DFT results

We ran r²SCAN-D4//ωB97X-D3(BJ) on the product complex of the gas-phase reaction Hf(CH3O)(MeCp)2(CH3) + HOSiH2OSiH2OH → Hf(OSiH2OSiH2OH)(CH3O)(MeCp)(CH3) + MeCpH (singlet; second reactant: a molecular model of a pair of neighbouring silanols; surface modeled: silica; MeCpH: 1-methylcyclopentadiene) (remark: not checked against measurements) and found that its enthalpy relative to the separated reactants at 298 K is -80.6 kJ/mol.
We ran HSE06 (partly with r²SCAN force constants) + T-matrix and Boltzmann transport on Fe on Si's site in 3C-SiC [F-43m] (charge +1, 1 unpaired electron, no free-carrier scattering) (remark: the same calculation in r2SCAN missed its lab check on dopants that give free carriers; the defect's scattering is probably a little low; leaves out scattering by the defect's spin or reorientation; may not be converged in the phonon mesh; from a small supercell, whose images affect the defect strongly) and found that its number density of defects degrading the 300 K lattice thermal conductivity by 10% is 4.9e+18 cm⁻³ and its number density of defects degrading the 300 K lattice thermal conductivity by 50% is 1e+20 cm⁻³.
When gaseous WOS2 (name: oxodisulfidotungsten) is calculated with ωB97X-D3(BJ), the W–O separation is 1.695 Å, the centre-to-ligand W–S distance is 2.126 Å, the O–W–S angle is 109 ° and the angle between two W–S bonds is 109 °.
When the Cl_O defect in cubic Y2O3 (most stable geometry for each charge state) is calculated with HSE06 (remark: the supercell may bias an open shell's anisotropy; not checked against measurements), the hydrostatic strain-induced shift in formation energy for charge state q = -1 at ΔV/V = -1.5%, with EF at the valence band maximum is 236 meV, the hydrostatic strain-induced shift in formation energy for charge state q = -1 at ΔV/V = +1.5%, with EF at the valence band maximum is -232 meV, the change in defect formation energy at -2% biaxial strain in the (001) plane, most favorable orientation, charge state -1, Fermi level at the VBM is 221 meV, the change in defect formation energy at +2% biaxial strain in the (001) plane, most favorable orientation, charge state -1, Fermi level at the VBM is -402 meV, the formation energy at -1% strain under [110] uniaxial stress relative to the unstrained crystal, charge state -1, energetically most favourable orientation, Fermi level at the valence band maximum is 15 meV and the formation energy at +1% strain under [110] uniaxial stress relative to the unstrained crystal, charge state -1, energetically most favourable orientation, Fermi level at the valence band maximum is -132 meV.
When the aqueous cleavage of the Si-Si bond of Si(OH)2-Si on an edge of a ten-atom cage cut from silicon and capped with H, as on a (100) face (a cluster model of silicon) by OH⁻ (3 further explicit waters, etchant at 1 mol/L, associative path) is calculated with ωB97M-V/SMD//B3LYP-D4 (remark: this method missed its lab check), the electronic energy of the reactant complex relative to the isolated reactants is -93.6 kJ/mol, the ΔE_elec of TS1 (Si-O formation) vs. separated reactants is -41.1 kJ/mol, the electronic energy of adduct IM1 with respect to the separated reactants is -84.5 kJ/mol, the TS2 electronic energy referenced to the free reactants (Si-Si bond-breaking step) is -77.8 kJ/mol, the electronic energy of the bond-cleaved second intermediate (new substituent at the center) measured from the reactants at infinite separation is -118.6 kJ/mol and the E_elec(TS3, H transfer) − ΣE_elec(isolated reactants) is -81.9 kJ/mol.
When the PH3 adsorbate on a Mo/Si-terminated (110) slab of tetragonal MoSi2 is calculated with r²SCAN+rVV10//rev-vdW-DF2 (remark: the same calculation in rev-vdW-DF2 missed its lab check on binding energies), the harmonic-oscillator adsorption free energy at 10 Pa, 200 °C is -0.47 eV, the harmonic-oscillator adsorption free energy at 10 Pa, 300 °C is -0.24 eV and the harmonic-oscillator adsorption free energy at 10 Pa, 400 °C is -0.02 eV.
When an O vacancy with one H inside, in amorphous InZnO (cation ratio In:Zn = 2:1) (charge state +1, H–Zn bond 1.74 Å, H–In bonds 2.15 and 2.21 Å, shortest H–O distance 2.53 Å) is calculated with r2SCAN (remark: a learned potential made the glass; this method's wavenumbers just missed their lab check), the top harmonic frequency among the H vibrations is 1198 1/cm and the net charge on H by Bader partitioning is -0.50 e.
When hcp Ru (10-12)[1-210] symmetric tilt grain boundary containing Mo (Ru substitutional site, 2.9 Å off the boundary plane, 1 solute/0.69 nm²) is calculated with r2SCAN (remark: this method missed its lab check), the energy change on moving the solute from a substitutional site in bulk Ru to the segregation site is -0.11 eV.
We ran LAK + Landauer transport on the Σ11 (110) twist grain boundary in fcc Cu (remark: the same calculation in r2SCAN missed its lab check) and found that its specific resistance (resistance × area) is 0.229 fΩ m², its average electron reflection coefficient is 21.1 % and its Landauer conductance per unit area is 0.9234 ×10¹⁵ S/m².
When the gas-phase reaction NbOCl3 → NbOCl2 + Cl is calculated with r²SCAN-D4//PBE0-D3(BJ) (remark: not checked against measurements), the enthalpy of bond dissociation at 298 K is 450.0 kJ/mol.
We ran CCSD(T)//PBE0-D3(BJ) on the gas-phase reaction BiCl2(NCO) → BiCl2 + NCO (remark: not checked against measurements) and found that its enthalpy of bond dissociation at 298 K is 285.0 kJ/mol.
We ran harmonic transition-state theory on RPBE//rev-vdW-DF2 on the CHC + O → C2 + OH reaction with all species adsorbed on Rh(211) and found that its log10 k_fwd (s⁻¹ per site, unit coverages) at 200 °C is -8.6, its log10 k_fwd (s⁻¹ per site, unit coverages) at 300 °C is -4.8, its log10 k_fwd (s⁻¹ per site, unit coverages) at 400 °C is -2.1 and its log10 of the backward rate constant in site⁻¹ s⁻¹ at 300 °C and unit coverages is -2.2.